- InGa5P6 (Cm): DFT (PBEsol) conduction-band effective mass 0.12 m₀
- YSc4AlInN7 (Cm): DFT (PBEsol) conduction-band effective mass 0.36 m₀
- CaBe2CS (P3m1): GLLB-SC conduction-band effective mass 0.58 m₀
- ordered Sc0.6In0.4N (C2/m): DFT (PBEsol) conduction-band effective mass 0.48 m₀
- ordered SnSe1.25S0.75 (Cm): PBE+D3(BJ) conduction-band effective mass 0.40 m₀
- ordered In0.5Ga0.5S (P-3m1), two-dimensional structure, thickness 1 layer: PBE+D3(BJ) conduction-band effective mass 0.22 m₀
- BiSb3Se3Te3 (Cm), two-dimensional structure, 2-layer: PBE+D3 conduction-band effective mass 0.12 m₀
- Sc2InCu3O6 (C2/m): DFT-LDA conduction-band effective mass 0.76 m₀
- CsO (Immm): PBE+D3(BJ) conduction-band effective mass 0.58 m₀
- Zn3WN4 (Pmn21): DFT-LDA (remark: doubtful) conduction-band effective mass 1.47 m₀
- MgZnSi2O6 (C2/c): DFT (PBE) conduction-band effective mass 0.46 m₀
- ordered Mg0.5Cd0.5Sn0.5Ge0.5O3 (R3): PBE+D3(BJ) conduction-band effective mass 0.22 m₀